Calculated properties

## YZnSiN3 (space group Cc, no. 9)
DFT (PBE) results
remark: doubtful: it includes the strain energy of another functional's geometry
formation energy from the elements: -1.0 eV per atom

## ordered In0.5Ga0.25Al0.25P (space group P3m1, no. 156), Sn_Al defect, 1 in 4
DFT-LDA results
remark: doubtful: it includes the strain energy of another functional's geometry
ΔE_sub: 1.7 eV

## Pb6Se2STe3 (space group Cm, no. 8)
DFT (PBEsol) results
remark: doubtful
hole effective mass mh* harmonically averaged over directions: 0.106 m₀

## CoCuAl (space group F-43m, no. 216), (110) face, 3.9 Å film
DFT (PBEsol) results
density of states within about 0.2 eV of the Fermi energy: 0.974 states/eV per atom
spin polarization around the Fermi energy: -52.36 %
maximum local spin moment: 0.738 Bohr magnetons

## ThCu2 (space group P6/mmm)
optB86b-vdW results
density of states within about 0.2 eV of the Fermi energy: 0.754 states/eV per atom
mean Fermi velocity ⟨vF⟩: 4.014 10⁵ m/s

## La2SO6 (space group C2/c), (001) surface, 8.1 Å film
DFT (PBE) results
E_vac − E_CBM: 1.1 eV

## Re (space group P63/mmc, no. 194), (0001) face, 6.7 Å film
DFT (r2SCAN) results
vacuum work function: 5.1 eV
measured: Re (hcp, P63/mmc): work function = 5.5 eV ((0001) face, highest reported value)

## ordered CoGe0.5Si0.5 (space group P21, no. 4), (100) face, 4.5 Å film
SevenNet-0 (machine-learned potential) results
surface energy per unit area: 1.0 J/m^2

## stishovite (SiO2) (space group P42/mnm), (110) surface, 8.9 Å film
DFT-LDA results
ionization energy: 8.0 eV
measured: SiO2 (amorphous): ionisation energy = 9.4 eV

## Re2MoO9 (space group Cmmm)
DFT (PBE) results
remark: doubtful
density of states within about 0.4 eV of the Fermi energy: 0.291 states/eV per atom

## Ti2HfSnS8 (space group C222, no. 21)
PET-OMAD-S (machine-learned potential) results
remark: doubtful: the cell and its end members may not have kept one structure
mixing energy relative to TiSnS4 and TiHfS4 in the I-4m2 structure: 12.27 meV/atom

## ZrPtS4 (space group P2/m)
r2SCAN+D3(BJ) results
average volume per atom: 21 Å³ per atom

## Si2N2O, thin film exposing the (110) face, about 14 Å thick
PBEsol+D3 results
ionization energy: 6.7 eV

## ordered Mg0.5Zn0.5O (space group P3m1, no. 156), Ga_Zn defect (site 1 of 2), 1 in 8
RPBE results
calculated largest gap near EF: 1.641 eV
calculated HOMO-LUMO energy gap ΔEHL: 0.000 eV
measured: Mg0.5Zn0.5O (alloy): band gap = 4.5 eV (film)

## GaVC2 (space group P63mc, no. 186)
DFT (PBEsol) results
bulk modulus B: 172 GPa

## orthorhombic PdSn, (010) face, 5.9 Å film
DFT (PBE) results
remark: doubtful: it includes the strain energy of another functional's geometry
surface energy per unit area: 1.0 J/m^2

## NbSb2O3 (space group P4/mmm, no. 123)
r2SCAN+rVV10 results
density of states within about 0.4 eV of the Fermi energy: 0.378 states/eV per atom

## TiMoN (space group P3m1, no. 156), (11-20) face, 6.0 Å film
PET-OMat-S (machine-learned potential) results
surface energy per unit area: 2.5 J/m^2

## LiNbO3 (space group C2/m)
revPBE results
remark: doubtful
electron effective mass m*: 4.98 m₀

## InBi (space group F-43m), Pb substituting for In, 1 in 16
DFT (PBE) results
remark: doubtful
ΔE_sub: 0.4 eV

## HfTi2N3 (space group I4/mmm), B substituting for N (next to 4 Hf and 2 Ti), 1 in 15
DFT (PBEsol) results
density of states within about 0.4 eV of the Fermi energy: 0.383 states/eV per atom

## ordered Hf0.25Zr0.25Ti0.5O2 (space group C222, no. 21)
DFT (PBEsol) results
mean high-frequency relative permittivity: 5.508

## C49 TiSi2 (space group Cmcm, no. 63), (100) face, 7.0 Å film
DFT (PBE) results
vacuum work function: 4.3 eV
measured: TiSi2 (Fddd): work function = 4 eV

## Cs2HF (space group R-3m), (11-20) surface, 8.6 Å film
HSE06@PBE results
calculated direct band gap: 3.178 eV